Relaxed structures from a DFT study of Cd on Ga's site next to Si on Ga's site in GaP (F-43m)

They can include metastable forms and reference structures, such as a clean host or a free molecule. Learned potentials proposed many of the starting structures, and made any amorphous part.

A periodic cell (CdGa126P128Si), relaxed in HSE06:
256
Lattice="-10.9302 10.9302 10.9302 10.9302 -10.9302 10.9302 10.9302 10.9302 -10.9302" pbc="T T T"
P 9.563 12.293 -9.563
Ga 10.93 8.195 -8.196
Ga 8.195 10.927 -8.196
P 12.297 6.831 -6.829
P 9.561 9.562 -6.829
P 6.828 12.294 -6.829
Ga 5.464 5.467 -5.464
Ga 10.926 5.472 -5.459
Ga 8.189 8.201 -5.458
Ga 5.46 10.93 -5.457
Ga 8.192 13.655 -5.46
P 6.829 4.099 -4.098
P 12.294 4.125 -4.074
P 4.098 6.832 -4.098
P 9.559 6.838 -4.094
P 6.822 9.564 -4.089
P 4.095 12.294 -4.089
Ga 8.195 5.467 -2.731
Ga 13.661 5.481 -2.717
Ga 5.449 8.201 -2.715
Ga 10.928 8.201 -2.729
Ga 2.727 10.926 -2.719
Ga 8.208 10.932 -2.743
Ga 5.465 13.664 -2.73
P 6.824 1.364 -1.361
P 12.296 1.368 -1.369
P 17.763 1.369 -1.365
P 4.1 4.097 -1.368
P 9.561 4.096 -1.368
P 15.031 4.101 -1.365
P 6.83 6.834 -1.364
P 12.294 6.842 -1.356
P 9.563 9.566 -1.366
P 6.853 12.298 -1.389
P 4.099 15.052 -1.389
P 1.367 17.762 -1.366
P 4.079 9.564 -1.337
P 1.365 12.278 -1.337
Ga 0.007 -0.004 0.005
Ga 5.462 -0.002 0.003
Ga 10.932 0.003 -0.001
Ga 16.397 0.001 -0.002
Ga 2.738 2.727 -0.007
Ga 8.197 2.731 0
Ga 13.663 2.735 -0.002
Ga 19.127 2.73 0.002
Ga 0.022 5.464 -0.002
Ga 5.468 5.465 0
Ga 10.928 5.464 -0.001
Ga 16.391 5.466 0.002
Ga 2.707 8.153 -0.004
Ga 8.194 8.203 0.006
Ga 5.481 10.955 -0.01
Ga 2.756 13.68 -0.01
Ga 0.004 16.393 0.006
P 1.238 9.437 1.345
P 4.164 12.363 1.291
P 6.831 -1.366 1.367
P 12.301 -1.361 1.366
P 17.76 -1.366 1.365
P 4.097 1.366 1.368
P 9.564 1.366 1.366
P 15.031 1.37 1.365
P 1.366 4.091 1.364
P 6.833 4.099 1.367
P 12.296 4.098 1.365
P -1.352 6.847 1.412
P 4.11 6.837 1.369
P 9.564 6.83 1.366
P 15.024 6.832 1.367
P 6.827 9.566 1.367
P -1.362 12.309 1.369
P 1.367 15.026 1.367
Ga 10.936 -2.726 2.733
Ga 16.388 -2.726 2.733
Ga 2.733 -0.004 2.731
Ga 8.194 0.004 2.732
Ga 13.666 0.004 2.733
Ga -0.001 2.724 2.731
Ga 5.457 2.744 2.731
Ga 10.936 2.726 2.733
Ga 16.395 2.733 2.737
Ga 2.729 5.476 2.703
Ga 8.215 5.45 2.735
Ga 13.658 5.464 2.735
Si -0.023 8.176 2.702
Ga 10.926 8.198 2.735
Cd 2.73 10.929 2.746
Ga 8.191 10.932 2.734
Ga 5.475 13.673 2.71
Ga 2.733 16.39 2.734
Ga -2.747 5.451 2.759
Ga 5.495 8.183 2.76
Ga -0.016 13.694 2.76
P 1.317 6.885 4.046
P -1.314 9.516 4.046
P 6.831 -4.099 4.098
P 12.298 -4.1 4.098
P 17.749 -4.087 4.101
P 4.097 -1.369 4.097
P 9.562 -1.363 4.098
P 15.025 -1.363 4.101
P 1.369 1.365 4.096
P 6.824 1.374 4.098
P 12.299 1.364 4.101
P -1.369 4.089 4.099
P 4.083 4.118 4.097
P 9.575 4.087 4.101
P 15.025 4.097 4.101
P 6.861 6.806 4.102
P 12.293 6.83 4.101
P 9.562 9.566 4.101
P -4.081 12.281 4.097
P 6.825 12.298 4.098
P 4.099 15.024 4.098
P -1.393 15.06 4.102
P 4.186 9.491 4.17
P 1.293 12.385 4.17
Ga 2.734 -2.735 5.468
Ga 8.193 -2.732 5.46
Ga 13.661 -2.733 5.466
Ga 0.004 -0.003 5.46
Ga 5.456 0.003 5.458
Ga 10.928 -0.001 5.466
Ga 2.729 2.737 5.46
Ga 8.198 2.733 5.466
Ga 13.661 2.728 5.473
Ga -0.024 5.475 5.454
Ga 5.468 5.468 5.466
Ga 10.932 5.458 5.472
Ga 16.386 5.461 5.47
Ga -2.724 8.175 5.454
Ga 2.756 8.215 5.473
Ga 8.203 8.195 5.471
Ga -5.462 10.928 5.46
Ga 5.487 10.912 5.484
Ga 0.017 10.955 5.473
Ga -2.731 13.667 5.466
Ga 2.713 13.686 5.484
Ga 8.192 13.66 5.461
Ga 5.461 16.391 5.461
P 6.831 -6.831 6.832
P 4.104 -4.099 6.838
P 9.56 -4.102 6.824
P 1.366 -1.367 6.831
P 6.821 -1.366 6.821
P 12.296 -1.366 6.832
P -1.357 1.365 6.822
P 4.095 1.371 6.828
P 9.563 1.367 6.833
P -4.099 4.1 6.829
P 1.364 4.117 6.813
P 6.83 4.097 6.832
P 12.296 4.091 6.841
P -1.365 6.834 6.837
P 4.084 6.81 6.838
P 9.569 6.828 6.836
P -4.081 9.563 6.813
P 1.368 9.567 6.83
P -6.827 12.293 6.828
P -1.389 12.283 6.838
P 4.1 12.299 6.824
P 6.857 9.563 6.856
Ga 10.932 -8.193 8.202
Ga 8.197 -5.465 8.194
Ga 13.666 -5.483 8.179
Ga 5.468 -2.73 8.202
Ga 10.925 -2.736 8.186
Ga 2.729 0.003 8.194
Ga 8.178 0.004 8.179
Ga -0.001 2.743 8.186
Ga 5.462 2.734 8.197
Ga 10.933 2.718 8.215
Ga -2.736 5.463 8.201
Ga 2.731 5.457 8.209
Ga 8.199 5.464 8.199
Ga 13.663 5.477 8.188
Ga -5.456 8.198 8.186
Ga 0.006 8.205 8.2
Ga 5.462 8.197 8.191
Ga 10.933 8.196 8.201
Ga -8.196 10.928 8.194
Ga -2.742 10.93 8.209
Ga 2.739 10.938 8.195
Ga 8.212 10.929 8.213
Ga -5.465 13.661 8.197
Ga -0.002 13.66 8.191
Ga 5.461 13.66 8.193
P 12.294 -4.121 9.534
P 9.54 -1.367 9.534
P 9.561 -6.821 9.576
P 6.841 -4.101 9.576
P 4.096 -1.364 9.563
P 1.364 1.373 9.557
P 6.829 1.369 9.562
P -1.362 4.102 9.562
P 4.096 4.092 9.57
P 9.565 4.099 9.567
P -4.096 6.837 9.562
P 1.367 6.833 9.565
P 6.827 6.829 9.562
P -6.825 9.563 9.557
P -1.366 9.566 9.565
P 4.099 9.565 9.562
P 9.573 9.563 9.574
P -9.563 12.295 9.563
Ga 2.728 -2.725 10.936
Ga 8.196 -2.709 10.928
Ga -0.005 0.006 10.927
Ga 5.458 0.006 10.924
Ga 10.884 -0.025 10.926
Ga -2.733 2.736 10.927
Ga 2.729 2.731 10.933
Ga 8.196 2.736 10.93
Ga -5.463 5.466 10.927
Ga 0.001 5.469 10.931
Ga 5.463 5.465 10.93
Ga -8.192 8.194 10.927
Ga -2.73 8.2 10.931
Ga 2.734 8.201 10.929
Ga 8.196 8.197 10.929
P 6.834 -6.827 12.297
P 1.361 -1.361 12.298
P 6.822 -1.365 12.294
P -1.369 1.368 12.296
P 4.098 1.366 12.299
P -4.079 4.119 12.294
P 1.365 4.099 12.297
P 6.83 4.102 12.297
P -6.831 6.83 12.296
P -1.358 6.841 12.297
P 4.097 6.833 12.296
P 9.561 6.833 12.296
P -9.56 9.56 12.298
Ga 8.207 -0.003 13.633
Ga 5.455 -2.732 13.661
Ga 2.728 0.002 13.661
Ga -0.004 2.733 13.661
Ga 5.475 2.725 13.661
Ga -2.723 5.476 13.66
Ga 2.736 5.462 13.663
Ga 8.182 5.484 13.665
Ga -5.466 8.195 13.661
P 6.82 -4.1 15.03
P 4.096 -1.363 15.026
P 1.363 1.365 15.027
P -1.368 4.099 15.028
P 4.105 4.093 15.028
Ga 2.728 -2.728 16.39
Ga -0.004 0.003 16.399
Ga 2.734 2.725 16.388
Ga -0.001 5.462 16.39
P 4.097 -4.088 17.752
P 1.364 -1.365 17.761
P -1.367 1.372 17.768
P 1.366 4.089 17.752

A periodic cell (CdGa126P128Si), relaxed in DD-r2SCAN (10.7% exact exchange):
256
Lattice="-10.8878 10.8878 10.8878 10.8878 -10.8878 10.8878 10.8878 10.8878 -10.8878" pbc="T T T"
P 9.526 12.245 -9.526
Ga 10.887 8.162 -8.164
Ga 8.164 10.884 -8.164
P 12.25 6.803 -6.803
P 9.524 9.524 -6.803
P 6.801 12.245 -6.803
Ga 5.443 5.445 -5.443
Ga 10.884 5.45 -5.438
Ga 8.157 8.168 -5.437
Ga 5.439 10.887 -5.436
Ga 8.161 13.602 -5.439
P 6.802 4.082 -4.082
P 12.247 4.109 -4.058
P 4.082 6.805 -4.082
P 9.522 6.811 -4.079
P 6.796 9.527 -4.073
P 4.079 12.245 -4.074
Ga 8.163 5.445 -2.721
Ga 13.608 5.459 -2.706
Ga 5.429 8.169 -2.705
Ga 10.885 8.169 -2.718
Ga 2.717 10.883 -2.709
Ga 8.177 10.889 -2.732
Ga 5.444 13.611 -2.719
P 6.797 1.359 -1.355
P 12.249 1.362 -1.363
P 17.694 1.363 -1.36
P 4.084 4.081 -1.363
P 9.524 4.079 -1.363
P 14.973 4.084 -1.36
P 6.803 6.807 -1.358
P 12.247 6.815 -1.351
P 9.526 9.528 -1.36
P 6.827 12.249 -1.384
P 4.083 14.993 -1.384
P 1.362 17.692 -1.36
P 4.064 9.526 -1.333
P 1.36 12.231 -1.333
Ga 0.007 -0.004 0.006
Ga 5.441 -0.003 0.003
Ga 10.89 0.002 -0.001
Ga 16.333 0 -0.002
Ga 2.727 2.715 -0.007
Ga 8.165 2.72 0
Ga 13.61 2.724 -0.002
Ga 19.053 2.718 0.002
Ga 0.021 5.441 -0.003
Ga 5.446 5.443 0
Ga 10.886 5.443 -0.001
Ga 16.328 5.444 0.002
Ga 2.698 8.121 -0.006
Ga 8.162 8.171 0.006
Ga 5.46 10.911 -0.011
Ga 2.745 13.627 -0.011
Ga 0.004 16.329 0.006
P 1.235 9.402 1.335
P 4.15 12.317 1.284
P 6.804 -1.362 1.362
P 12.253 -1.356 1.36
P 17.691 -1.361 1.36
P 4.081 1.36 1.363
P 9.527 1.36 1.361
P 14.973 1.364 1.359
P 1.361 4.074 1.359
P 6.807 4.082 1.362
P 12.248 4.081 1.36
P -1.35 6.816 1.403
P 4.094 6.81 1.364
P 9.527 6.803 1.36
P 14.966 6.804 1.362
P 6.801 9.528 1.362
P -1.357 12.26 1.364
P 1.362 14.967 1.362
Ga 10.894 -2.716 2.722
Ga 16.324 -2.716 2.722
Ga 2.723 -0.004 2.721
Ga 8.162 0.003 2.722
Ga 13.612 0.003 2.723
Ga -0.001 2.713 2.72
Ga 5.436 2.732 2.72
Ga 10.894 2.715 2.722
Ga 16.33 2.721 2.726
Ga -2.738 5.428 2.747
Ga 8.184 5.428 2.724
Ga 13.605 5.442 2.724
Ga 2.719 5.453 2.693
Si -0.022 8.144 2.691
Ga 5.473 8.15 2.749
Ga 10.884 8.166 2.724
Cd 2.721 10.887 2.735
Ga 8.159 10.889 2.724
Ga -0.016 13.64 2.749
Ga 5.454 13.62 2.7
Ga 2.723 16.326 2.724
P 1.315 6.855 4.033
P -1.312 9.482 4.033
P 12.251 -4.084 4.082
P 17.68 -4.071 4.085
P 4.08 -1.364 4.081
P 9.525 -1.359 4.082
P 14.967 -1.358 4.085
P 1.363 1.359 4.08
P 6.798 1.367 4.082
P 12.251 1.357 4.085
P -1.364 4.072 4.083
P 4.068 4.101 4.082
P 9.538 4.071 4.085
P 14.967 4.08 4.085
P 6.835 6.778 4.086
P 12.246 6.803 4.085
P 9.525 9.528 4.085
P -4.066 12.234 4.082
P 6.799 12.249 4.082
P -1.388 15.001 4.086
P 4.083 14.965 4.082
P 4.171 9.452 4.155
P 1.286 12.337 4.155
Ga 2.723 -2.725 5.447
Ga 8.162 -2.722 5.438
Ga 13.608 -2.723 5.445
Ga 0.004 -0.004 5.438
Ga 5.435 0.002 5.437
Ga 10.886 -0.001 5.445
Ga 2.719 2.726 5.439
Ga 8.166 2.721 5.444
Ga 5.448 5.446 5.445
Ga 16.323 5.439 5.449
Ga -0.023 5.452 5.434
Ga -2.714 8.143 5.434
Ga 8.171 8.162 5.45
Ga -5.441 10.885 5.439
Ga -2.72 13.614 5.445
Ga 8.16 13.606 5.44
Ga 5.44 16.327 5.44
Ga 13.608 2.717 5.451
Ga 10.89 5.436 5.451
Ga 2.746 8.182 5.454
Ga 0.015 10.912 5.454
Ga 5.466 10.869 5.463
Ga 2.702 13.632 5.463
P 6.804 -6.805 6.805
P 4.088 -4.084 6.811
P 9.523 -4.086 6.798
P 1.361 -1.362 6.805
P 6.794 -1.361 6.795
P 12.248 -1.362 6.806
P -1.352 1.359 6.795
P 4.079 1.365 6.802
P 9.526 1.36 6.806
P -4.083 4.083 6.803
P 1.359 4.1 6.788
P 6.804 4.08 6.806
P 12.248 4.075 6.815
P -1.36 6.807 6.81
P 4.069 6.782 6.813
P 9.532 6.801 6.809
P -4.066 9.526 6.788
P 1.363 9.529 6.804
P 6.831 9.525 6.83
P -6.801 12.245 6.802
P -1.384 12.235 6.813
P 4.084 12.25 6.798
Ga 13.613 -5.463 8.147
Ga 8.146 0.003 8.147
Ga 10.889 -8.163 8.17
Ga 8.165 -5.445 8.162
Ga 5.447 -2.72 8.17
Ga 10.883 -2.726 8.154
Ga 2.719 0.002 8.163
Ga -0.001 2.731 8.155
Ga 5.441 2.723 8.165
Ga 10.89 2.707 8.183
Ga -2.725 5.441 8.17
Ga 2.721 5.435 8.178
Ga 8.167 5.442 8.167
Ga 13.61 5.456 8.155
Ga -5.435 8.165 8.155
Ga 0.006 8.173 8.168
Ga 5.441 8.165 8.159
Ga 10.89 8.164 8.169
Ga -8.164 10.885 8.163
Ga -2.732 10.887 8.178
Ga 2.729 10.895 8.163
Ga 8.18 10.886 8.182
Ga -5.444 13.607 8.165
Ga -0.002 13.607 8.159
Ga 5.44 13.606 8.161
P 9.523 -6.796 9.538
P 6.813 -4.086 9.538
P 12.247 -4.106 9.497
P 4.08 -1.36 9.526
P 9.503 -1.363 9.497
P 1.359 1.367 9.521
P 6.802 1.363 9.525
P -1.357 4.086 9.525
P 4.08 4.075 9.533
P 9.528 4.082 9.53
P -4.08 6.81 9.525
P 1.361 6.806 9.528
P 6.801 6.802 9.525
P -6.799 9.525 9.521
P -1.361 9.528 9.528
P 4.084 9.527 9.524
P 9.536 9.525 9.537
P -9.526 12.246 9.526
Ga 2.717 -2.715 10.893
Ga 8.163 -2.7 10.885
Ga -0.005 0.006 10.885
Ga 5.437 0.006 10.881
Ga 10.842 -0.024 10.882
Ga -2.722 2.725 10.885
Ga 2.719 2.719 10.891
Ga 8.164 2.725 10.887
Ga -5.442 5.444 10.885
Ga 0.001 5.447 10.889
Ga 5.441 5.443 10.888
Ga -8.161 8.162 10.885
Ga -2.719 8.167 10.889
Ga 2.724 8.168 10.887
Ga 8.164 8.164 10.887
P 6.807 -6.802 12.249
P 6.796 -1.361 12.247
P -1.364 1.362 12.248
P -4.063 4.103 12.247
P 1.36 4.083 12.25
P 6.804 4.085 12.249
P -6.804 6.802 12.248
P -1.352 6.814 12.249
P 4.081 6.805 12.249
P 9.524 6.806 12.248
P 1.356 -1.356 12.25
P 4.082 1.36 12.251
P -9.523 9.522 12.25
Ga 5.434 -2.722 13.608
Ga 2.717 0.001 13.608
Ga 8.174 -0.002 13.581
Ga -0.004 2.722 13.608
Ga 5.453 2.715 13.608
Ga 2.725 5.44 13.61
Ga -2.712 5.455 13.607
Ga 8.15 5.462 13.612
Ga -5.444 8.162 13.608
P 6.794 -4.085 14.971
P 4.081 -1.358 14.968
P 1.357 1.359 14.969
P -1.363 4.083 14.97
P 4.089 4.076 14.97
P -4.084 6.804 14.97
Ga 2.717 -2.718 16.326
Ga -0.004 0.002 16.335
Ga 2.724 2.714 16.325
Ga -0.001 5.44 16.326
P 4.081 -4.073 17.683
P 1.359 -1.361 17.692
P -1.362 1.366 17.699
P 1.36 4.072 17.682

A periodic cell (CdGa126P128Si), relaxed in r2SCAN:
256
Lattice="-10.9039 10.9039 10.9039 10.9039 -10.9039 10.9039 10.9039 10.9039 -10.9039" pbc="T T T"
P 9.539 12.263 -9.54
Ga 10.903 8.174 -8.176
Ga 8.175 10.899 -8.176
P 12.267 6.813 -6.812
P 9.537 9.538 -6.813
P 6.811 12.263 -6.813
Ga 5.45 5.453 -5.451
Ga 10.899 5.458 -5.446
Ga 8.169 8.18 -5.445
Ga 13.631 8.175 -5.449
Ga 5.446 10.903 -5.444
Ga 8.172 13.621 -5.447
P 6.811 4.089 -4.088
P 12.264 4.115 -4.064
P 17.717 4.088 -4.088
P 4.087 6.815 -4.088
P 9.536 6.821 -4.084
P 6.806 9.541 -4.079
P 4.085 12.264 -4.079
Ga 8.175 5.453 -2.724
Ga 13.627 5.467 -2.71
Ga 5.436 8.181 -2.708
Ga 10.901 8.181 -2.722
Ga 2.72 10.899 -2.713
Ga 8.189 10.905 -2.736
Ga 5.452 13.631 -2.723
P 6.806 1.361 -1.356
P 12.266 1.364 -1.365
P 17.719 1.365 -1.362
P 4.09 4.087 -1.364
P 9.537 4.085 -1.365
P 14.994 4.09 -1.362
P 6.813 6.817 -1.36
P 12.264 6.825 -1.353
P 9.539 9.542 -1.362
P 6.837 12.267 -1.386
P 4.088 15.016 -1.386
P 1.363 17.718 -1.362
P 4.07 9.541 -1.335
P 1.362 12.249 -1.335
Ga 0.006 -0.005 0.006
Ga 5.448 -0.003 0.004
Ga 10.905 0.002 -0.001
Ga 16.356 0 -0.002
Ga 2.73 2.719 -0.006
Ga 8.176 2.724 0
Ga 13.629 2.728 -0.002
Ga 19.08 2.722 0.002
Ga 0.02 5.449 -0.003
Ga 5.454 5.451 0
Ga 10.901 5.451 -0.001
Ga 16.351 5.451 0.002
Ga 2.701 8.133 -0.006
Ga 8.173 8.183 0.007
Ga 5.468 10.928 -0.011
Ga 2.749 13.647 -0.011
Ga 0.004 16.352 0.007
P 1.238 9.417 1.337
P 4.155 12.334 1.287
P 6.814 -1.364 1.364
P 12.271 -1.358 1.362
P 17.716 -1.363 1.362
P 4.086 1.362 1.365
P 9.54 1.362 1.363
P 14.994 1.365 1.362
P 1.362 4.08 1.361
P 6.816 4.088 1.364
P 12.265 4.087 1.362
P -1.353 6.826 1.405
P 4.099 6.82 1.366
P 9.54 6.813 1.363
P 14.988 6.814 1.364
P 6.81 9.542 1.364
P -1.359 12.278 1.366
P 9.537 12.268 1.363
P 1.363 14.989 1.364
P 4.089 17.716 1.363
Ga 10.909 -2.72 2.726
Ga 16.347 -2.72 2.727
Ga 2.726 -0.004 2.725
Ga 8.173 0.003 2.726
Ga 13.632 0.003 2.727
Ga -0.001 2.717 2.725
Ga 5.443 2.736 2.724
Ga 10.909 2.719 2.726
Ga 16.354 2.725 2.73
Ga 8.195 5.436 2.729
Ga 13.624 5.45 2.728
Ga 2.723 5.461 2.697
Si -0.022 8.157 2.695
Ga 10.899 8.178 2.728
Cd 2.724 10.903 2.74
Ga 8.171 10.905 2.728
Ga 5.461 13.64 2.704
Ga 2.726 16.35 2.728
Ga -2.743 5.436 2.751
Ga 5.481 8.162 2.753
Ga -0.017 13.66 2.753
P 1.317 6.865 4.04
P -1.314 9.496 4.04
P 12.268 -4.09 4.088
P 17.705 -4.077 4.091
P 4.086 -1.366 4.087
P 9.538 -1.361 4.088
P 14.988 -1.36 4.092
P 1.365 1.361 4.086
P 6.807 1.369 4.088
P 12.269 1.359 4.092
P -1.366 4.078 4.09
P 4.073 4.107 4.088
P 9.552 4.077 4.091
P 14.988 4.086 4.091
P 6.844 6.788 4.093
P 12.263 6.812 4.091
P 9.538 9.542 4.092
P -4.072 12.252 4.088
P 6.808 12.267 4.089
P -1.391 15.023 4.093
P 4.088 14.987 4.089
P 4.176 9.467 4.161
P 1.288 12.355 4.161
Ga 8.173 -2.726 5.447
Ga 0.003 -0.004 5.447
Ga 5.442 0.002 5.445
Ga 2.722 2.73 5.447
Ga -0.024 5.46 5.442
Ga -2.719 8.155 5.442
Ga -5.449 10.901 5.447
Ga 8.172 13.626 5.448
Ga 5.447 16.351 5.448
Ga 13.628 -2.727 5.453
Ga 10.902 -0.001 5.453
Ga 8.178 2.725 5.453
Ga 13.627 2.721 5.46
Ga 10.905 5.444 5.459
Ga 16.346 5.447 5.457
Ga 5.455 5.454 5.453
Ga 2.75 8.194 5.462
Ga 8.183 8.174 5.458
Ga 0.015 10.929 5.462
Ga 5.473 10.884 5.472
Ga 10.899 10.906 5.455
Ga -2.725 13.634 5.453
Ga 2.706 13.652 5.472
P 4.093 -4.09 6.821
P 9.536 -4.092 6.808
P 1.362 -1.364 6.815
P 6.803 -1.363 6.805
P 12.265 -1.363 6.816
P -1.354 1.361 6.806
P 4.084 1.367 6.812
P 9.54 1.362 6.816
P -4.09 4.089 6.813
P 1.361 4.106 6.798
P 6.813 4.086 6.816
P 12.266 4.081 6.825
P -1.362 6.817 6.82
P 4.074 6.792 6.823
P 9.546 6.811 6.82
P -4.073 9.54 6.798
P 1.365 9.543 6.814
P 6.84 9.539 6.84
P -6.812 12.263 6.812
P -1.387 12.253 6.823
P 4.089 12.268 6.807
Ga 10.905 -8.175 8.182
Ga 8.176 -5.453 8.174
Ga 13.632 -5.471 8.159
Ga 5.454 -2.724 8.182
Ga 10.898 -2.73 8.166
Ga 2.722 0.002 8.175
Ga 8.158 0.003 8.159
Ga -0.002 2.735 8.167
Ga 5.448 2.727 8.178
Ga 10.906 2.711 8.195
Ga -2.73 5.449 8.182
Ga 2.725 5.443 8.19
Ga 8.178 5.45 8.179
Ga 13.63 5.464 8.168
Ga -5.444 8.177 8.167
Ga 0.006 8.185 8.18
Ga 5.448 8.176 8.172
Ga 10.906 8.176 8.182
Ga -8.177 10.901 8.175
Ga -2.736 10.904 8.19
Ga 2.732 10.911 8.175
Ga 8.192 10.902 8.194
Ga -5.452 13.627 8.177
Ga -0.002 13.627 8.172
Ga 5.447 13.626 8.173
P 12.264 -4.112 9.511
P 4.085 -1.362 9.54
P 9.516 -1.365 9.511
P 1.36 1.369 9.535
P 6.812 1.365 9.54
P -1.359 4.092 9.539
P 4.086 4.081 9.547
P 9.542 4.088 9.544
P -4.087 6.82 9.539
P 1.363 6.816 9.542
P 6.81 6.812 9.539
P -6.81 9.539 9.535
P -1.363 9.542 9.542
P 4.089 9.541 9.539
P -9.541 12.264 9.54
P 9.537 -6.806 9.553
P 6.823 -4.092 9.552
P 9.55 9.539 9.551
Ga 2.72 -2.719 10.91
Ga 8.174 -2.704 10.901
Ga -0.005 0.006 10.901
Ga 5.444 0.005 10.898
Ga 10.858 -0.024 10.898
Ga -2.727 2.729 10.901
Ga 2.722 2.723 10.908
Ga 8.176 2.729 10.904
Ga -5.45 5.452 10.901
Ga 0.001 5.455 10.905
Ga 5.449 5.451 10.904
Ga -8.173 8.174 10.901
Ga -2.724 8.18 10.905
Ga 2.727 8.18 10.903
Ga 8.176 8.176 10.903
P 6.816 -6.813 12.268
P 1.357 -1.358 12.269
P 6.805 -1.363 12.265
P 4.087 1.361 12.269
P -4.07 4.109 12.265
P 1.361 4.089 12.268
P 6.813 4.091 12.268
P -1.355 6.824 12.268
P 4.087 6.815 12.267
P 9.538 6.815 12.266
P -9.537 9.536 12.269
Ga 5.441 -2.726 13.629
Ga 2.721 0.001 13.629
Ga 8.186 -0.002 13.601
Ga -0.005 2.726 13.629
Ga 5.461 2.719 13.628
Ga 2.728 5.448 13.63
Ga -2.716 5.463 13.627
Ga 8.161 5.47 13.633
Ga -5.453 8.174 13.629
P 6.803 -4.091 14.993
P 4.086 -1.36 14.99
P 1.359 1.361 14.991
P -1.366 4.089 14.992
P 4.094 4.082 14.992
P -4.09 6.813 14.992
Ga 2.727 2.717 16.349
Ga 2.721 -2.722 16.35
Ga -0.001 5.448 16.35
P 4.086 -4.079 17.709
P 1.36 -1.363 17.719
P -1.365 1.368 17.725
P 1.362 4.078 17.709
